Crystal	Space group	Case	Functional	Remark	Surface energy per unit area [J/m2]
Mg6Zr2C	P-3m1	(0001) surface	DFT-r2SCAN	-	0.70
C4CrTi3 (10-10)	P63/mmc	-	DFT-r2SCAN	-	2.44
GeSe2 (110)	Fdd2	-	r²SCAN+rVV10	-	0.35
Co8Ga3Li3Sn5Ta8 (10-14)	R3m	non-spin-polarized	DFT-r2SCAN	may be polar	2.31
Cs4Se3Zn (101)	Pnma	-	r²SCAN+rVV10	-	0.26
Au2CuNbSe4 (001)	P-42m	-	r²SCAN+rVV10	-	0.54
Ag2HgS3SeSi (110)	Cm	-	DFT-r2SCAN	-	0.30
Ca4SnSe2S3	P4/nmm	(001) surface	DFT-r2SCAN	-	0.18
GaRe2O6	P-31m	(10-12) surface	DFT-r2SCAN	-	1.05
W3Mo	Fm-3m	(211) surface	DFT-r2SCAN	-	3.57
Cl4Cs2Ge (010)	C2/m	-	r²SCAN+rVV10	-	0.23
PdRe3Ti3W3 (102)	P4/mmm	-	DFT-r2SCAN	-	3.05